crystal; space group; case; theory; remark; result
ordered Mg0.75Zn0.25O; #187; -; HSE; -; cell volume per atom 11.1 Å³ per atom
WC-type niobium mononitride; -; -3% uniaxial strain along [11-20]; GGA-PBEsol; without LO-TO splitting; highest Γ-point phonon frequency 557 cm-1